- zinc blende ZnO with Li on 25% of the cation sites and Al on 25% of the cation sites, stress-free, one quasi-random Zn24Li12Al12O48 cell: r2SCAN+rVV10 ECN of Zn 3.7, mean interatomic distance from Zn to its bonded neighbors 1.951 Å, ECN of Al 3.9, mean interatomic distance from Al to its bonded neighbors 1.777 Å, ECN of Li 3.7, mean interatomic distance from Li to its bonded neighbors 1.925 Å
- cubic (zinc blende) ZnO with 4.17 cation% substitutional Na and compensating O vacancies (2.08% of O sites), fully relaxed, single Zn46Na2O47 SQS: r2SCAN+rVV10 ECN of Zn 3.9, mean interatomic distance from Zn to its bonded neighbors 1.961 Å, ECN of Na 3.5, mean interatomic distance from Na to its bonded neighbors 2.183 Å, ECN of O 3.9, mean interatomic distance from O to its bonded neighbors 1.964 Å